First-principles data

crystal	symmetry	functional	result
KBiCuCl6	No. 5	r2SCAN+rVV10	effective DOS Nv (T = 300 K) 3.1e+20 per cm³; splitting between the top valence band and the next same-spin band 0.03 eV; energy spacing ΔE between the α- and β-spin valence-band tops 0.09 eV
Na2CoV2O4F6·2H2O	P21/c	r2SCAN+U	effective DOS Nv (T = 300 K) 6.3e+20 per cm³; splitting between the top valence band and the next same-spin band 0.00 eV; energy spacing ΔE between the α- and β-spin valence-band tops 0.38 eV
K2NbBr2Cl4	No. 12	r2SCAN+rVV10	effective DOS Nv (T = 300 K) 3.1e+19 per cm³; splitting between the top valence band and the next same-spin band 2.48 eV; energy spacing ΔE between the α- and β-spin valence-band tops 2.28 eV
Ba2PbAmO6	No. 2	r2SCAN meta-GGA	effective DOS Nv (T = 300 K) 3.8e+19 per cm³; splitting between the top valence band and the next same-spin band 0.48 eV; energy spacing ΔE between the α- and β-spin valence-band tops 1.53 eV
Tl2AlPu3O12	C2/m	r2SCAN meta-GGA	effective DOS Nv (T = 300 K) 1.6e+21 per cm³; splitting between the top valence band and the next same-spin band 0.01 eV; energy spacing ΔE between the α- and β-spin valence-band tops 0.46 eV
GaCr3Se5	No. 12	r2SCAN meta-GGA	effective DOS Nv (T = 300 K) 2.7e+19 per cm³; splitting between the top valence band and the next same-spin band 0.28 eV; energy spacing ΔE between the α- and β-spin valence-band tops 0.49 eV
Ba2CePuO6	P21/c	r2SCAN meta-GGA	effective DOS Nv (T = 300 K) 4.9e+20 per cm³; splitting between the top valence band and the next same-spin band 0.00 eV; energy spacing ΔE between the α- and β-spin valence-band tops 1.67 eV
Sr4Fe3O10	No. 2	r2SCAN+U	effective DOS Nv (T = 300 K) 8.6e+19 per cm³; splitting between the top valence band and the next same-spin band 0.02 eV; energy spacing ΔE between the α- and β-spin valence-band tops 0.59 eV
Ba3V(BO3)3	No. 148	r2SCAN+U	effective DOS Nv (T = 300 K) 1.7e+21 per cm³; splitting between the top valence band and the next same-spin band 0.00 eV; energy spacing ΔE between the α- and β-spin valence-band tops 1.43 eV
PbNpBr6	No. 148	r2SCAN+rVV10	effective DOS Nv (T = 300 K) 1.7e+20 per cm³; splitting between the top valence band and the next same-spin band 0.06 eV; energy spacing ΔE between the α- and β-spin valence-band tops 0.32 eV
NaMnF4	No. 14	r2SCAN+U	effective DOS Nv (T = 300 K) 1.4e+20 per cm³; splitting between the top valence band and the next same-spin band 0.92 eV; energy spacing ΔE between the α- and β-spin valence-band tops 2.16 eV
C10H10Cl2CoN2O2	No. 15	r2SCAN+rVV10	effective DOS Nv (T = 300 K) 6.3e+20 per cm³; splitting between the top valence band and the next same-spin band 0.00 eV; energy spacing ΔE between the α- and β-spin valence-band tops 0.91 eV
TlCoSbCl6	No. 149	r2SCAN+U+rVV10	effective DOS Nv (T = 300 K) 4.8e+19 per cm³; splitting between the top valence band and the next same-spin band 0.96 eV; energy spacing ΔE between the α- and β-spin valence-band tops 0.10 eV
Rb2PbCoO4	No. 82	r2SCAN+U	effective DOS Nv (T = 300 K) 2.5e+20 per cm³; splitting between the top valence band and the next same-spin band 0.31 eV; energy spacing ΔE between the α- and β-spin valence-band tops 0.05 eV
Na2AmIO6	R-3	r2SCAN meta-GGA	effective DOS Nv (T = 300 K) 5.1e+20 per cm³; splitting between the top valence band and the next same-spin band 0.00 eV; energy spacing ΔE between the α- and β-spin valence-band tops 2.10 eV
Na2BaPuBr8	No. 10	r2SCAN+rVV10	effective DOS Nv (T = 300 K) 1.6e+20 per cm³; splitting between the top valence band and the next same-spin band 0.52 eV; energy spacing ΔE between the α- and β-spin valence-band tops 0.01 eV
MgZnMn2O6	R3	r2SCAN+U	effective DOS Nv (T = 300 K) 5.5e+20 per cm³; splitting between the top valence band and the next same-spin band 0.09 eV; energy spacing ΔE between the α- and β-spin valence-band tops 0.38 eV
TlUF5	No. 14	r2SCAN+U	effective DOS Nv (T = 300 K) 9.5e+20 per cm³; splitting between the top valence band and the next same-spin band 0.00 eV; energy spacing ΔE between the α- and β-spin valence-band tops 2.16 eV
Zn2MnBr8	No. 12	r2SCAN+U+rVV10	effective DOS Nv (T = 300 K) 6.7e+19 per cm³; splitting between the top valence band and the next same-spin band 0.01 eV; energy spacing ΔE between the α- and β-spin valence-band tops 0.15 eV
SmMn(SeO3)2Cl	No. 2	r2SCAN+U	effective DOS Nv (T = 300 K) 4.2e+20 per cm³; splitting between the top valence band and the next same-spin band 0.00 eV; energy spacing ΔE between the α- and β-spin valence-band tops 0.92 eV
BaAmO3	No. 74	r2SCAN meta-GGA	effective DOS Nv (T = 300 K) 5.6e+20 per cm³; splitting between the top valence band and the next same-spin band 0.00 eV; energy spacing ΔE between the α- and β-spin valence-band tops 1.61 eV
Cs3Ba2NpO6	C2/m	r2SCAN meta-GGA	effective DOS Nv (T = 300 K) 8.2e+20 per cm³; splitting between the top valence band and the next same-spin band 0.50 eV; energy spacing ΔE between the α- and β-spin valence-band tops 1.95 eV
CaCoTeO6	No. 9	r2SCAN+U	effective DOS Nv (T = 300 K) 3.3e+20 per cm³; splitting between the top valence band and the next same-spin band 0.03 eV; energy spacing ΔE between the α- and β-spin valence-band tops 0.14 eV
Sc2CrF8	No. 12	r2SCAN+U	effective DOS Nv (T = 300 K) 3.2e+20 per cm³; splitting between the top valence band and the next same-spin band 0.92 eV
TlNi2SbO6	No. 146	r2SCAN+U	effective DOS Nv (T = 300 K) 1.2e+21 per cm³; splitting between the top valence band and the next same-spin band 0.00 eV; energy spacing ΔE between the α- and β-spin valence-band tops 0.10 eV
Co2ScSbO6	R3	r2SCAN+U	effective DOS Nv (T = 300 K) 5.6e+20 per cm³; splitting between the top valence band and the next same-spin band 0.00 eV; energy spacing ΔE between the α- and β-spin valence-band tops 0.04 eV
TlIn2PuI6	No. 146	r2SCAN+rVV10	effective DOS Nv (T = 300 K) 2.9e+19 per cm³; splitting between the top valence band and the next same-spin band 0.09 eV; energy spacing ΔE between the α- and β-spin valence-band tops 0.14 eV
Mn9Fe4O24	No. 8	r2SCAN+U	effective DOS Nv (T = 300 K) 8.1e+19 per cm³; splitting between the top valence band and the next same-spin band 0.07 eV; energy spacing ΔE between the α- and β-spin valence-band tops 0.52 eV
Cs2RbMnF6	No. 87	r2SCAN+U	effective DOS Nv (T = 300 K) 5.8e+20 per cm³; splitting between the top valence band and the next same-spin band 1.79 eV; energy spacing ΔE between the α- and β-spin valence-band tops 2.25 eV
KCuMnCl6	No. 5	r2SCAN+U+rVV10	effective DOS Nv (T = 300 K) 7.8e+20 per cm³; splitting between the top valence band and the next same-spin band 0.02 eV; energy spacing ΔE between the α- and β-spin valence-band tops 0.05 eV
SrFe2(P2O7)2	No. 2	r2SCAN+U	effective DOS Nv (T = 300 K) 3.2e+20 per cm³; splitting between the top valence band and the next same-spin band 0.13 eV; energy spacing ΔE between the α- and β-spin valence-band tops 0.08 eV
Na2SrNpBr8	P2/m	r2SCAN+rVV10	effective DOS Nv (T = 300 K) 2.3e+20 per cm³; splitting between the top valence band and the next same-spin band 0.11 eV; energy spacing ΔE between the α- and β-spin valence-band tops 0.04 eV